DFT results

r2SCAN run on Ga1 Li2 Mg1 (space group R-3m), (01-12) slab finished: surface energy = 0.70 J/m²
r2SCAN run on ordered Ta0.5Nb0.5N (space group P-6), (10-10) slab finished: surface energy = 3.14 J/m²
r2SCAN run on Co1 Zn1 (space group P4/mmm), (110) slab finished: surface energy = 1.69 J/m²
r2SCAN run on Ca1 Co4 (space group I4/mmm), (104) slab finished: surface energy = 1.65 J/m²
r2SCAN run on B4 C1 P4 Si1 (space group R3m), (01-18) slab (remark: may be polar) finished: surface energy = 2.51 J/m²
r2SCAN run on aluminum nitride (AlN) (space group Pmn2_1), (010) slab finished: surface energy = 2.14 J/m²
r2SCAN run on Co3 Mn1 (space group Cmmm), (120) slab finished: surface energy = 2.45 J/m²
r2SCAN run on Cu1 Li2 Se4 Ta1 (space group P-42m), (110) slab finished: surface energy = 0.26 J/m²
r²SCAN+rVV10 run on Ga1 In2 N3 (space group Cmc2_1), (010) slab finished: surface energy = 1.75 J/m²
r2SCAN run on B2 Ta1 Ti1 (space group P2_1/m), (001) slab finished: surface energy = 3.14 J/m²
r2SCAN run on B4 Se4 Si1 (space group I-4), (101) slab finished: surface energy = 0.70 J/m²
r²SCAN+rVV10 run on As1 Cs3 Te4 (space group Pnma), (301) slab (remark: perhaps lowered by a distortion) finished: surface energy = 0.29 J/m²
r2SCAN run on Co2MnAl (space group Fm-3m), (331) surface finished: surface energy = 2.55 J/m²
r²SCAN+rVV10 run on Pb3 Sb1 Te2 (space group P-3m1), (01-11) slab finished: surface energy = 0.37 J/m²
r²SCAN+rVV10 run on Al1 In2 Sb3 (space group I-4m2), (001) slab finished: surface energy = 0.73 J/m²
r²SCAN+rVV10 run on Tl2PdAs4Se6S2 (space group P-1), (010) surface (remark: perhaps lowered by a distortion) finished: surface energy = 0.33 J/m²
r2SCAN run on InAlO3 (space group R3m), (01-12) surface (remark: may be polar) finished: surface energy = 1.71 J/m²
r²SCAN+rVV10 run on Ac5 In1 Te4 (space group I4/m), (310) slab finished: surface energy = 0.61 J/m²
r2SCAN run on Ga3 Mg3 N5 (space group R3m), (10-14) slab (remark: may be polar) finished: surface energy = 1.93 J/m²
r2SCAN run on O6 Te1 Tl3 (space group R3), (01-12) slab (remark: perhaps lowered by a distortion) finished: surface energy = 0.30 J/m²
r2SCAN run on Ag3 Li1 (space group I4/mmm), (100) slab finished: surface energy = 0.91 J/m²
r2SCAN run on S2 Si1 Zn2 (space group Pmn2_1), (100) slab finished: surface energy = 0.78 J/m²
PBEsol run on Ag1 P6 Pd2 Sb2 Si3 (space group I-42m), (112) slab finished: surface energy = 0.94 J/m²
r²SCAN+rVV10 run on nitryl fluoride (NO2F) (space group Cmc2_1), (221) slab finished: surface energy = 0.15 J/m²
r²SCAN+U run on Al2 Ge2 Ni2 O9 (space group P-3c1), (0001) slab (remark: may be polar) finished: surface energy = 1.74 J/m²
r2SCAN run on Fe1 Gd1 Ni4 (space group Cmmm), (221) slab finished: surface energy = 2.08 J/m²
r2SCAN run on 6H-barium ruthenate (space group P6_3/mmc), (10-11) slab finished: surface energy = 1.02 J/m²
r²SCAN+rVV10 run on S1 Te2 Th1 (space group Cmcm), (021) slab finished: surface energy = 0.24 J/m²
r2SCAN run on Ba1 Sb1 Te3 (space group P2_12_12_1), (001) slab finished: surface energy = 0.32 J/m²
r²SCAN+rVV10 run on In1 K5 Se4 (space group Pmn2_1), (120) slab finished: surface energy = 0.28 J/m²
r²SCAN+rVV10 run on ordered CdAs0.25P0.75 (space group P2_1), (11-1) slab finished: surface energy = 0.75 J/m²
r2SCAN run on K5 O2 Sr2 (space group I-42m), (001) slab finished: surface energy = 0.03 J/m²